DFT results

ScNi4Zn (F-43m) | HISS | calculated energy gap 0.0 eV
FeAl$_{4}$ intermetallic (I4/m) | BLYP | calculated energy gap 0.0 eV
CrGaB2O6 (R-3), +2.25% uniaxial strain along [0001] | DFT (PBEsol) | cell volume per atom 9 A^3/atom
LiOsSb$_{2}$O$_{6}$ (R3) | DFT (PBEsol) | crystal density 7.306 g/cm^3 | average distance from each atom to its closest neighbor 2.033 Å | unit cell dimension a 5.525 Å | lattice parameter c 13.84 Å | ⟨d$_{NN}$⟩ (Sb site, 6-fold coordination) 2.249 Å
PbSi$_{6}$C$_{3}$ (R3m) | r2SCAN+rVV10 | cell volume per atom 15 A^3/atom
carbon ditelluride (CTe$_{2}$) (Cmce), at 4 GPa | DFT (LDA) | near-Fermi-level density of states (DOS, window half-width ≈ 0.2 eV) 0.257 states/eV per atom | G$_{H}$ 15.27 GPa | E$_{VRH}$ 38.53 GPa
TiMnCrO$_{6}$ (titanium manganese chromium oxide) (P312) | DFT (r2SCAN) (remark: not the ground state) | unit cell dimension a 4.810 Å | lattice parameter c 4.309 Å | crystal density 4.823 g/cm^3 | average distance from each atom to its closest neighbor 1.899 Å
InBi (P4/nmm) | DFT (PBEsol) (remark: doubtful: it relaxed to a cell whose proportions differ from the given one's by over 8%) | near-Fermi-level density of states (DOS, window half-width ≈ 0.2 eV) 0.292 states/eV per atom | Fermi velocity averaged over the Fermi surface 6.596 10⁵ m/s